Computed values

## orthorhombic NbRuCo$_{2}$ (Amm2, orthorhombic)
DFT-PBEsol results
electronic density of states near the Fermi level (within about 0.2 eV): 1.149 states/eV per atom

## rhombohedral AgInSn (R3m, rhombohedral)
DFT (LDA) results
electronic density of states near the Fermi level (within about 0.2 eV): 0.479 states/eV per atom
Fermi velocity averaged over the Fermi surface: 9.713 10⁵ m/s

## tetragonal Nb$_{8}$Re (I4/mmm, tetragonal), 4 GPa
optB88-vdW results
electronic density of states near the Fermi level (within about 0.2 eV): 1.097 states/eV per atom

## hexagonal AgNiS$_{2}$ (P6$_{3}$/mmc, hexagonal), (0001)-plane biaxial strain: +2.25%
MS2 results
electronic density of states near the Fermi level (within about 0.2 eV): 0.669 states/eV per atom